Task: estimate the r2SCAN+rVV10 result for monoclinic (P21/c) ZrO2 with Sr on 3.12% of the cation sites, compensating vacancies on 1.56% of the O sites and uncompensated vacancies on 1.56% of the O sites (stress-free, one quasi-random Zr31SrO62 cell).
Answer: mean Bader charge of Sr 1.53 e, mean Bader charge of Zr 2.64 e and mean Bader charge of O -1.34 e

Q: What does r2SCAN+rVV10 give for orthorhombic antipolar Hf0.25Zr0.75O2 (space group No. 61, Pbca) containing strontium on 3.12% of its cation sites and charge-balancing oxygen vacancies on 1.56% of its O sites (fully relaxed Zr24Hf7SrO63 supercell, one special quasi-random structure)?
A: The mean Bader charge of Sr is 1.59 e, the mean Bader charge of Zr is 2.68 e, the mean Bader charge of Hf is 2.73 e and the mean Bader charge of O is -1.35 e.

Task: estimate the r2SCAN+rVV10 result for orthorhombic antipolar ZrO2 (space group No. 61, Pbca) containing strontium on 6.25% of its cation sites and charge-balancing oxygen vacancies on 3.12% of its O sites (epitaxially strained to the (001) plane of the polar phase at +2% biaxial strain, in its own lowest-energy orientation, single Zr30Sr2O62 SQS).
Answer: mean Bader charge of Sr 1.61 e, mean Bader charge of Zr 2.68 e and mean Bader charge of O -1.35 e